Simulation summary

With r2SCAN+U and HSE06, we obtain for La₄V₅Si₄O₂₂ (P1̄, #2) a static k value of 21.1.